Computed values

Within HSE06 hybrid DFT, Zn2SeTe (space group #160) is found to have a calculated minimum vertical band gap of 1.581 eV. As measured, ZnSe0.5Te0.5 (alloy, F-43m) has a band gap of 2.3 eV.